crystal; symmetry; system; method; remark; Seebeck coefficient at 600 K and a carrier concentration of 1e+18 cm⁻³ [uV/K]; Seebeck coefficient at 600 K and a carrier concentration of 1e+19 cm⁻³ [uV/K]; Seebeck coefficient at 600 K and a carrier concentration of 1e+20 cm⁻³ [uV/K]; Seebeck coefficient at 600 K and a carrier concentration of 1e+21 cm⁻³ [uV/K]
Ca3Mg2Cu2As4; P-3m1; free carriers (electrons); r2SCAN + spin-orbit coupling; The undoped crystal's own electrons and holes change the coefficient by 10 μV/K or more up to 10¹⁸ per cm³ at 600 K and up to 10¹⁹ at 900 K, and the second set's often at heavier doping and lower temperature too. Those values, of which some even have their sign reversed, hang on the gap, and on giving electrons and holes the same relaxation time. r2SCAN usually makes a gap too narrow. HSE06 gives these bands a gap of 0.87 eV; -393; -436; -248; -111